Computed values

crystal, system, theory, remark, result
pristine TiN(100) surface, "reaction W(CO)6 → W(CO)5* + CO* (dissociative adsorption), in-plane supercell area 1.16 nm²", rev-vdW-DF2//r²SCAN+rVV10, r2SCAN+rVV10 missed its lab check on barriers; a higher saddle may lie on the way; its electronic state is in doubt; the saddle covers only a later part of the step; the saddle covers only part of the step; the saddle may be that of another motion, reverse barrier 0.65 eV
V_O near the interface of HfO₂/SiO₂ on Si₀.₇₅Ge₀.₂₅(001) pseudomorphically strained to Si, "0.7 Å into the amorphous SiO2 from interface 1, the upper (001) face of Si0.75Ge0.25 against SiO2, total charge 0, reaction: Si-Si + HF → Si-F + H-Si", HSE06 hybrid DFT, one path at one site in one model; the products have a lower arrangement; not checked against measurements, reverse barrier 2.80 eV; reaction energy (final less initial state) -1.55 eV
hydroxylated α-Al₂O₃(0001) slab with a terminal OH density of 5.1 nm⁻² and a bridging OH density of 5.1 nm⁻², "etch step *Al + *OH + HBr(g) → *Al-Br + H2O(g) (HBr turning OH into H2O), A_cell = 1.37 nm²", r²SCAN+rVV10, not checked against measurements; a barrierless path may exist; a higher saddle may lie on the way; other bonds change too; the saddle covers only a later part of the step; the saddle covers only part of the step, reverse barrier (from the adsorbed products) 0.14 eV
"diamond(100)-(2×1), with one H on each dimer atom", "etch step (*C)2(*CH)CH + HCl(g) → (*C)2CHCl + *CH2 (HCl breaking the C-C dimer bond), A_cell = 1.01 nm²", HSE06-D3(BJ)//r²SCAN+rVV10, r2SCAN+rVV10 missed its lab check on barriers; a higher saddle may lie on the way; the saddle covers only a later part of the step; the saddle covers only part of the step, reverse barrier 0.58 eV